Simulation summary

compound	symmetry	theory	nearest neighbours (Ni–Ni) [Å]	nearest neighbours (Mo–Ir) [Å]
MoNiIr	P2_1/m	r2SCAN	2.58	2.59